r2SCAN+rVV10 gives GaZn₂AsTe₂ in Imm2 a formation energy per atom of -0.44 eV per atom.
r2SCAN predicts that Os₄BaAs₁₂ in Im-3 has a formation energy per atom of -0.37 eV per atom.
r2SCAN, of the electrons alone, at long wavelengths gives NbMoO₆H in Pc a refractive index n of 2.216 and a birefringence magnitude of 0.163.
r2SCAN+rVV10 gives antiperovskite AlSc₃N a formation energy per atom of -1.23 eV per atom.
r2SCAN gives ThBeB₂O₆ in Pca2₁ a magnetic moment of 0.00 Bohr magnetons per atom.
r2SCAN predicts that YZnAl in P63mc has an atomic volume of 20.6 A^3/atom.
r2SCAN predicts that In₄CsSbAs in I-4m2 has a formation energy per atom of -0.27 eV per atom.
r2SCAN+rVV10 gives Rb2TiOCl4 in P4mm (remark: without LO-TO splitting) a highest Γ-point phonon frequency of 783 cm^-1.
r2SCAN+rVV10 predicts that PbZn2S3 in Pmn21 has a calculated energy band gap of 1.96 eV.
r2SCAN+rVV10 gives InBiSe₂I in R3m (gap: HSE06, wavelength: 589, thickness: 500) a calculated Kane energy at the minimum direct band gap of 0.94 eV.
DD-r2SCANH with spin-orbit coupling predicts that SrNH in Pnma has a calculated energy band gap of 3.97 eV.
r2SCAN predicts that Pt₂SrB₂C in I4/mmm has a formation energy per atom of -0.56 eV per atom.
r2SCAN with the coupling to phonons predicts that IrHf₂Si₂ in P4/mbm has an electronic specific heat coefficient γ calculated with r2SCAN of 6.37 mJ/(mol K²).
r2SCAN gives CuGePS in Pca2₁ a calculated density of 4.42 g/cm³ and an E_coh of 3.81 eV per atom.
r2SCAN+rVV10 with independent particles and G0W0's gap, where absorption reaches 1 per μm predicts that β-TeI in C2/m (remark: by direct transitions alone, 0.40 eV above the indirect gap) has a photon energy at α = 1 × 10⁴ cm⁻¹ of 1.81 eV.
r2SCAN predicts that CsTaO₄H₂ in Ama2 has a formation energy per atom of -2.12 eV per atom.
DD-r2SCANH with spin-orbit coupling gives CaGa2As2 in R-3m a calculated energy band gap of 0.47 eV.
HSE06 gives half-Heusler LiCdAs in F-43m a calculated energy band gap of 0.69 eV.
r2SCAN predicts that HfTaRu2 in Fm-3m has an atomic volume of 16.2 A^3/atom.
r2SCAN+rVV10 gives Pb₃CaBr₈ in Pm-3m a formation energy per atom of -1.31 eV per atom.
PBEsol predicts that Ru₃TaB in Pm-3m has an ωln of 20.9 meV and a twice the first moment of the Eliashberg function α²F(ω) of 122 meV².
HSE06 predicts that MoCrMgO₄ in Imm2 has a magnetic moment of 0.00 Bohr magnetons per atom.
r2SCAN predicts that WVKO₆ in Cc has a calculated density of 4.64 g/cm³, a decomposition energy ΔEd (compound minus competing phases) of 17 meV atom⁻¹ and an E_coh of 5.83 eV per atom.
phonons alone in PBEsol, at 300 K gives Ag₇Mg in P4/mmm an electron mean free path at 300 K of 37.8 nm.
r2SCAN, harmonic gives Pb2SiO4 in C2 a min ω_opt(Γ) (r2SCAN, < 0 if imaginary) of 32 cm^-1, a highest q = 0 phonon frequency from the analytic part of the r2SCAN dynamical matrix of 926 cm^-1, a r2SCAN frequency of the softest cell-doubling mode (imaginary shown as negative) of -13 cm^-1, a r²SCAN minimum phonon frequency (negative if imaginary, otherwise set to 0) of -13 cm^-1 and a highest frequency in the r²SCAN phonon dispersion of 981 cm^-1.
r2SCAN+rVV10 gives GaAcO in R-3m a calculated density of 7.97 g/cm³, a decomposition energy ΔEd (compound minus competing phases) of 42 meV atom⁻¹, an E_coh of 5.52 eV per atom and a Fermi-level density of states of 0.22 per eV per atom.
the Bethe-Salpeter equation (on r2SCAN's bands) predicts that Sb₂O₃ in P2₁/m has a Bethe-Salpeter binding energy Eb of the first singlet exciton of 0.425 eV, a first bright exciton energy above S1 of 0.000 meV, an energy spacing from the lowest singlet exciton (S1) to the first nondark one of 0.000 meV, a total oscillator strength per unit volume of the lowest-energy bright exciton of 1.90 per nm³, a lowest bright exciton oscillator strength for optimally polarised light of 5.7 per nm³ and an exciton singlet–triplet splitting of 256.4 meV.
r2SCAN predicts that Sn₆CaSr in Fm-3m has a calculated density of 6.35 g/cm³, a decomposition energy ΔEd (compound minus competing phases) of 69 meV atom⁻¹, an E_coh of 3.29 eV per atom and a Fermi-level density of states of 0.25 per eV per atom.
r2SCAN predicts that ScOI in P2₁/c has an optical dielectric constant of 4.58.
r2SCAN+rVV10 predicts that K₂Si₄O₉ wadeite has an εs of 6.8.
r2SCAN predicts that Mg₂BiNa₃O₆ in C2/m has a calculated energy band gap of 2.62 eV.
r2SCAN+D4 gives BrCl in P3121 a magnetic moment of 0.00 Bohr magnetons per atom.